Computed values

With DD-RSH-CAM, we obtain for the tantalum interstitial in bromellite (BeO) a nearest-neighbor Ta-O distance (charge state +5) of 1.86 angstrom, a nearest-neighbor Ta-O distance (charge state 0) of 2.00 angstrom, a nearest-neighbor Ta-O distance (charge state -1) of 1.83 angstrom, a nearest-neighbor Ta-O distance (charge state -2) of 1.97 angstrom, a nearest-neighbor Ta-O distance (charge state -3) of 2.06 angstrom and a nearest-neighbor Ta-Be distance (charge state -5) of 1.94 angstrom.